DFT results

DFT-HSE06 predicts that calcium manganese zirconium nitride (CaMnZr<sub>2</sub>N<sub>4</sub>) [Cmcm, No. 63] has a calculated electronic band gap of 0.4 eV.
DFT-r2SCAN predicts that the Ba-Rh-Ag-Sn compound Ba<sub>2</sub>Rh<sub>3</sub>AgSn<sub>4</sub> [P-4m2, No. 115] has a d<sub>NN</sub>(Rh–Sn) of 2.67 Å, a d<sub>NN</sub>(Ag–Sn) of 2.74 Å and a d<sub>NN</sub>(Ba–Rh) of 3.54 Å.
DFT-r2SCAN predicts that Zr2TiNi2Pd2As4 [Pm] has an elastic stiffness C44 of 71.1 GPa, an elastic stiffness C55 of 47.0 GPa, an elastic stiffness C66 of 71.0 GPa, an elastic stiffness C15 of 5.1 GPa, an elastic stiffness C25 of 0.2 GPa and an elastic stiffness C35 of 4.2 GPa.
DFT-r2SCAN predicts that ordered MgGa<sub>2.5</sub>Al<sub>0.5</sub> [Pbam, No. 55] has a lightness in the CIE L*a*b* color space of 95, a CIE a* of 1, a b* value of 1 and a CIELAB chroma C* of 1.
DFT-r2SCAN predicts that gold antimonide (Au<sub>5</sub>Sb<sub>3</sub>) [P4/mmm, No. 123] has an average atomic basin volume of gold from Bader analysis of 21.8 Å3 and an average atomic basin volume of antimony from Bader analysis of 22.7 Å3.
DFT-r2SCAN predicts that nickel gold arsenide (NiAuAs<sub>4</sub>) [P2<sub>1</sub>/c, No. 14] (remark: metallic, and in good metals electrons carry most of the heat) has a ratio of bulk modulus to shear modulus of 1.90, a longitudinal sound velocity v<sub>L</sub> of 4.74 km/s, a v<sub>t</sub> of 2.64 km/s, a mean acoustic wave velocity of 2.94 km/s, a Debye temperature of 334 K and a glass limit of κ<sub>lat</sub> of 0.81 W m⁻¹ K⁻¹.
r²SCAN+rVV10 gives Na4UZr3Te8 [R-3m] an E<sub>f</sub> of -1.1 eV/atom.
DFT-r2SCAN gives the Zr-Zn-Al compound Zr<sub>2</sub>ZnAl [Cmmm, No. 65] a lightness in the CIE L*a*b* color space of 75, a CIE a* of 2, a b* value of 3 and a CIELAB chroma C* of 4.
DFT-r2SCAN predicts that Cu3Au2Zn4 [C2/m] has a modulus of rigidity (G) of 33.0 GPa, an E-modulus of 91.6 GPa, a Poisson ratio (ν) of 0.39, a mass per unit volume of 11.3 g/cm^3, a bulk modulus B of 137 GPa and a universal anisotropic index of 3.1.
DFT-r2SCAN predicts that Ti<sub>2</sub>IrPd<sub>2</sub>PtAl<sub>2</sub> [P-4m2, No. 115] has a plasma frequency ω<sub>p</sub> of 3.78 eV, a √⟨v_F²⟩ of 3.32 ×10⁵ m/s, a ρ<sub>0</sub> × λ of 11.9 ×10⁻¹⁶ Ω m², a smallest principal plasma frequency of 3.48 eV, a largest principal plasma frequency of 3.91 eV and an electrical resistivity times electron mean free path (ρ·λ) for transport along the best axis of 11.4 ×10⁻¹⁶ Ω m².
DFT-r2SCAN gives the Sr-Pd-Cu-Sn compound Sr<sub>2</sub>Pd<sub>3</sub>CuSn<sub>4</sub> [P-4m2, No. 115] an average atomic basin volume of strontium from Bader analysis of 19.6 Å3, an average atomic basin volume of palladium from Bader analysis of 24.4 Å3, an average atomic basin volume of copper from Bader analysis of 18.2 Å3 and an average atomic basin volume of tin from Bader analysis of 24.9 Å3.
DFT-r2SCAN gives the Sc-Zr-Zn compound ScZrZn<sub>2</sub> [Cmcm, No. 63] an E<sub>f</sub> of -0.3 eV/atom.
r²SCAN+rVV10 shifted to the HSE06 gap gives rubidium lead rhodium chloride (RbPbRhCl<sub>6</sub>) [P312, No. 149] an energy at which direct absorption first reaches 1 per micrometre of 3.08 eV, a calculated onset energy in excess of the band gap E<sub>g</sub> of 0.17 eV, an energy at which direct absorption first reaches 10 per micrometre of 4.59 eV, an absorption coefficient at 589 nm from direct transitions of 0.00 per μm and an ideal PCE at 0.5 μm absorber thickness (direct transitions only) of 2.4 %.
DFT-r2SCAN predicts that the Rh-Au-Zn compound Rh<sub>5</sub>AuZn<sub>6</sub> [Immm, No. 71] has an imaginary part of the interband dielectric function at 3 eV of 10 and an imaginary part of the interband dielectric function at 5 eV of 6.3.
DFT-HSE06 predicts that (NH<sub>4</sub>)<sub>2</sub>Zn(H<sub>2</sub>P<sub>2</sub>O<sub>7</sub>)<sub>2</sub>·2H<sub>2</sub>O [P-1, No. 2] has a calculated electronic band gap of 7.2 eV.
DFT-r2SCAN predicts that double perovskite Ba<sub>2</sub>YSbO<sub>6</sub> has an energy separation between the two highest valence bands of 0.00 eV.